Simulation summary

- bare W(110) versus 4H-SiC(0001), with one OH on each top Si atom, initial uptake of tetrakis(dimethylamido)hafnium after the inhibitor aniline (100 Pa; a full layer wherever it stays), precursor at 10 Pa: transition-state theory on r2SCAN+rVV10 (no better than guessing on published processes) (remark: this method missed its lab check on sticking probabilities; first steps on ideal surfaces, not a film's selectivity; this approach missed its lab check on selectivity; uptake on W(110) is rough; uptake on hydroxylated SiC may be too high) log10 of the uptake rate on W(110) over that on hydroxylated SiC at 150 °C -3.9, log10 of the uptake rate on W(110) over that on hydroxylated SiC at 250 °C -4.8, log10 of the uptake rate on W(110) over that on hydroxylated SiC at 350 °C -4.1